Simulation summary

- Ag at the Σ7 (21-30)[0001] symmetric tilt grain boundary in hcp Ru, most stable site, one solute atom per 0.61 nm²: r2SCAN minimum Ag-Ru distance from the solute 2.72 Å, Bader charge on the Ag solute atom -0.02 e, V_Vor(Ag solute) 17.4 Å³